Computed values

Calculations on the removal of one surface atom as SiCl3(g) on HCl-covered Si(111):H (one H atop each top-layer Si atom, 3.5 adsorbed HCl per nm²) (1.15 nm² cell) with rev-vdW-DF2//r2SCAN+rVV10 (remark: not checked against measurements; a rebuilt layer, which a real surface needn't reach; an upper bound) yield a removal energy (at the easiest site found, with any ligands taken from the surface) of 3.05 eV.

With transition-state theory on r2SCAN+rVV10, we obtain for the reaction O-[C3H9Si]* + Ru(EtCp)2 → O-Ru(EtCp)* + [C3H9Si]EtCp (Ru(EtCp)2 = bis(ethylcyclopentadienyl)ruthenium) at a full inhibitor layer of (dimethylamino)trimethylsilane (bound by SiMe3(NMe2) + H* → SiC3H9* + C2H7N; 2.5 per nm²), less one molecule per cell, on amorphous HfO2 with 6.7 OH/nm² (1.19 nm² cell, gas at 10 Pa) (remark: not checked against measurements; a higher saddle may lie on the way; an unconfirmed saddle; one patch of a glass that a learned potential made; with estimated vibrations) a log10 of the prefactor of the reaction from the adsorbed state in s⁻¹ (250 °C) of 12.5 and a log10 of the rate constant of the reaction from the adsorbed state in s⁻¹ (250 °C) of -29.9.

Calculations on a Ga atom (bonded to 4 O at 1.81 to 1.91 Å) (the highest in coupling of 3 such) in low-density amorphous structure of InGaZnO4 at 4.75 grams per cubic centimetre (defect-free, quenched sample 6) with LAK on r2SCAN geometries (remark: such values missed their lab check; a learned potential made the glass) yield a quadrupole coupling C_Q of ⁷¹Ga of 17.8 MHz.

With r2SCAN+rVV10//rev-vdW-DF2, we obtain for the reaction MoO(NH)Cl2* → MoO(HCl)NCl* on Mo/N-terminated β-Mo2N(001) (remark: the same calculation in rev-vdW-DF2 missed its lab check) an activation barrier from the adsorbed reactant of 2.45 eV.

With optB88-vdW//rev-vdW-DF2, we obtain for cyclo[CH(SiI)CHCHCHCH]* → Cp* + SiI* on Ni-terminated δ-Ni2Si(100) (* = adsorbed, axes b < a < c) (remark: not checked against measurements; a bond is so stretched that an adsorbate may be little more than its pieces) a reaction energy (each species adsorbed separately) of -0.05 eV.

Calculations on the gas-phase reaction CdH2 → CdH + H with ωB97M-V//PBE0-D3(BJ) yield a bond dissociation enthalpy at 298 K of 308.3 kJ/mol, a Gibbs energy of reaction at 298 K and 1 bar of 273 kJ/mol, a Gibbs energy of reaction at 500 K and 1 bar of 249 kJ/mol and a Gibbs energy of reaction at 700 K and 1 bar of 224 kJ/mol.

With HSE06-D3(BJ)//r2SCAN+rVV10, we obtain for the reaction C2H4(g) → C2H4* (addition to dangling bonds; one C atom bonds to each site) at an atom of a step's edge and the lower terrace's nearest (bare C and bare Si) on otherwise hydrogen-terminated 4H-SiC(0001) surface with steps one bilayer high (2.62 nm² cell) (remark: r2SCAN+rVV10 missed its lab check on barriers) an activation barrier (from the adsorbed state) of 0.08 eV, a transition-state energy (relative to the separated reactants) of -0.23 eV, a reverse barrier of 3.95 eV and an overall barrier (largest rise from any state to a later one) of 0.08 eV.

Calculations on the reaction of the F⁻ anion with Si(OSiH3)2(OH)–OH (model compound for SiO2) that cleaves the Si–O linkage in water (3 further explicit waters, etchant at 1 mol/L, associative path) with ωB97M-V/SMD//B3LYP-D4 (remark: this method missed its lab check) yield a gas-phase electronic part of the Gibbs energy barrier at 25 °C of -82.8 kJ/mol, a continuum solvation part of the Gibbs energy barrier at 25 °C of 89.0 kJ/mol, a zero-point part of the Gibbs energy barrier at 25 °C of 13.3 kJ/mol, a thermal enthalpy part of the Gibbs energy barrier at 25 °C of -8.4 kJ/mol and an entropic (-TΔS) part of the Gibbs energy barrier at 25 °C of 76.4 kJ/mol.

With r²SCAN, we obtain for the B-B pair (interstitial B) in Cu (space group Fm-3m) (108-site supercell, 4.29 Å apart, sharing no host neighbours, each B beside 6 Cu) (remark: not checked against measurements; the lone B has another site of nearly the same energy; the interaction reaches far, so further shells and periodic images may matter; may not be converged with the k-mesh) a binding energy (positive if they attract) of 0.079 eV.

With PBEsol + Landauer transport, we obtain for the Σ7 (111) twist grain boundary in fcc Rh (remark: the same calculation in r2SCAN missed its lab check) a specific resistance of 0.263 fΩ m², a mean electron reflection probability of 36.6 % and a Landauer conductance per area of 1.394 ×10¹⁵ S/m².

Calculations on an O atom (neighbours Zn at 1.90 Å (which has 3 O), In at 2.18 Å (5 O), In at 2.20 Å (5 O), In at 2.39 Å (6 O); 2.73 Å from the defect) at interstitial H (charge 0; as H on metal; nearest metals Zn at 1.7 Å, Zn at 1.8 Å, Ga at 2.9 Å, In at 3.0 Å and Zn at 3.1 Å) in In-Ga-Zn oxide (amorphous, 5:1:6 metal atomic ratio) with r²SCAN (remark: a learned potential made the glass; the structure isn't a minimum in HSE06; this form is never the stable one in HSE06) yield an isotropic ¹⁷O hyperfine coupling of -7.6 MHz, a principal ¹⁷O hyperfine value (smallest in size) of 5.8 MHz, a principal ¹⁷O hyperfine value (middle in size) of 5.9 MHz and a principal ¹⁷O hyperfine value (largest in size) of -34.7 MHz.

Calculations on the reaction Al(CH3)3(g) → Al(CH3)2* + CH3* (dissociative adsorption) at two atoms of one trimer (bare As and bare As) on (2×2) reconstruction of clean GaAs(111)B (1.66 nm² cell) with r2SCAN+rVV10 (remark: this method missed its lab check on barriers) yield an activation barrier (from the adsorbed state) of 1.44 eV, a transition-state energy (relative to the separated reactants) of 0.83 eV, a reverse barrier of 1.73 eV and an overall barrier (largest rise from any state to a later one) of 1.44 eV.